Task: estimate the HSE06-D3(BJ)//r2SCAN+rVV10 with a ωB97M-V cluster correction result for the etch step (*O)3SiH + HF(g) → (*O)2SiHF + *OH (HF breaking the Si-O back bond) on α-cristobalite SiO2(101) with 4.9 Si-H per nm² (cell area 1.63 nm²) (remark: r2SCAN+rVV10 missed its lab check on barriers).
Answer: activation barrier (from the adsorbed state) 1.20 eV, transition-state energy (relative to the separated reactants) 0.93 eV and reverse barrier 0.84 eV